crystal & space group & system & theory & remark & result \\
\hline
uncovered (111) face of palladium & - & C atom (bonded to O and 2 C, and to Pd of the surface; C-O 1.34 Å, C-C 1.43 to 1.49 Å, C-surface Pd 2.23 Å) of intact adsorbed acetylacetone (enol), θ = 0.95 nm⁻² & r²SCAN on r²SCAN+rVV10 geometries & - & Bader charge on C in the ground state 0.56 e; Q$_{Bader}$ of C (final state, incl. core-hole charge) -0.54 e; Bader electron gain ΔN of the adsorbate in response to core ionization (overestimates the transferred charge) 0.90 \\
a single Rh adatom at a B step (with a triangular microfacet) of Hf(0001) & - & - & PBEsol & the same calculation in r2SCAN+rVV10 missed its lab check on metal adatoms & adatom adsorption energy at the lower step edge, referenced to the isolated atom (negative if bound) -8.104 eV \\
dangling bond on an N atom bonded to two Si, near the Si$_{2}$N$_{2}$O–Si(001) interface & - & 4.7 Å into the amorphous Si2N2O from interface 2, total charge 0, reaction: N• + H2 → N-H + H & LC-ωPBE + transition-state theory with a kT/h prefactor & one path at one site in one model; the released atom ends up bonded, not free; r2SCAN's zero-point terms may not suit the hybrids; not checked against measurements & log10(k$_{reverse}$ [s⁻¹]) at 125 °C, incl. ZPE -0.2; log10(k$_{reverse}$ [s⁻¹]) at 400 °C, incl. ZPE 5.4 \\
amorphous In-Ga mixed oxide with a molar In-to-Ga ratio of 1:5 & - & O atom (bonded to 1 In and 2 Ga; to 2 In and 2 Ga without the defect; 3.29 Å from the defect) at interstitial H (charge -1; as a hydroxyl; nearest metals Ga at 2.3 Å, Ga at 2.7 Å, Ga at 2.7 Å, Ga at 2.7 Å and In at 2.8 Å) & r²SCAN & not checked against measurements; a learned potential made the glass; metals trap two of the electrons, and in HSE06 such forms are almost never as stable as charge +1; includes a lasting rearrangement of the glass; without the cell's charged background, about 0.2 eV higher per unit of positive charge; with the core hole its sign may differ & O 1s XPS binding energy shift (initial-state approximation) referenced to the mean of all O sites in the defect-free film -0.67 eV; O 1s binding energy shift in the initial-state approximation, relative to the same atom without the defect -0.38 eV \\
elementary step CH$_{3}$CH(CH$_{3}$)OH* ⟶ CH$_{3}$CH(CH$_{3}$)O* + H* on a Ru(0001) surface precovered with 4-isopropyltoluene at 0.6 nm⁻² & - & 1.59 nm² cell, cymene: p-cymene & optB88-vdW//rev-vdW-DF2 & the same calculation in rev-vdW-DF2 missed its lab check on clean surfaces' barriers & E$_{TS}$ − E$_{IS}$, with the adsorbed reactant as initial state 0.70 eV \\
bare TiN(100) & - & reaction Ta(NtBu)(NEt2)3 → Ta(NtBu)(NEt2)2* + NEt2* (dissociative adsorption), 1.16 nm² cell & RPBE//r²SCAN+rVV10 & not checked against measurements & adsorption energy of the reactant before it reacts (negative values mean binding) 2.45 eV; reaction energy relative to the separated reactants 2.78 eV; reaction energy at the most stable site found, from separated reactants to product 1.93 eV \\
amorphous In-Ga-Zn-O (In:Ga:Zn = 3:2:1) & - & In atom (bonded to 5 O; 3.42 Å from the defect) at interstitial H (charge +1; as a hydroxyl; nearest metals Ga at 2.4 Å, Zn at 2.7 Å, In at 2.7 Å, Ga at 2.8 Å and In at 3.2 Å) & LAK on r²SCAN geometries & such values missed their lab check, which had only other elements; a learned potential made the glass & ¹¹⁵In C_Q -294 MHz \\
the product complex of the gas-phase protolysis Rh(EtCp)(chd) + PH3 → Rh(PH2)(chd) + EtCpH & - & singlet; EtCpH: 1-ethylcyclopentadiene, chd: 1,3-cyclohexadiene & PBE0-D3(BJ)//ωB97X-D3(BJ) & not checked against measurements & H − H(separated reactants) at 298 K 28.8 kJ mol⁻¹ \\
beta-trisilicon tetranitride & - & substitutional Bi impurity at the Si site (Bi$_{\mathrm{Si}}$), charge 0, spin 1/2, about Cs symmetry, nucleus: Si with 4 N at 1.69 to 1.76 Å, 1.69 Å from the atom with the most spin, mean of 2 alike & r²SCAN on HSE06 geometries & this charge is never the stable one; the isotropic part lacks core polarization & Si-29 contact hyperfine constant 9.06 MHz; anisotropic HF interaction constant b for ²⁹Si (defined by A∥ = a + 2b) -0.93 MHz \\
uncovered (111) face of copper & - & C atom (bonded to 3 H and Si; one of 3 alike) of intact adsorbed SiMe3(NH2), θ = 1.14 nm⁻² & PBEsol ΔSCF on r²SCAN+rVV10 geometries & its lab check passed, but had no case like this; the hole is probably overscreened in this small cell & BE(C 1s) relative to the Fermi edge with single-line experimental calibration 284.28 eV \\
Co & Fm-3m & in tension along [111], other stresses relaxed & RPBE & past the first instability in PBEsol & Cauchy stress at 27.5% tensile strain 32.6 GPa; Cauchy stress at 30% tensile strain 32.2 GPa; Cauchy stress at 32.5% tensile strain 31.7 GPa \\
reaction 5 Ti(CH3)2Cp2(g) + 13 Si2H6(g) → Ti5Si3(s) + 10 cyclo[CH(SiH3)CHCHCHCH](g) + 5 C2H4(g) + 3 H2(g) + 13 SiH4(g) & - & - & RPBE//rev-vdW-DF2 & this method missed its lab check, putting depositions too far uphill & electronic energy change of the reaction, ΔE 4.64 eV; Gibbs free energy change at 200 °C for gaseous reactants and products each at 1 bar -4.67 eV; Gibbs free energy change at 300 °C for gaseous reactants and products each at 1 bar -6.34 eV; Gibbs free energy change at 400 °C for gaseous reactants and products each at 1 bar -7.97 eV \\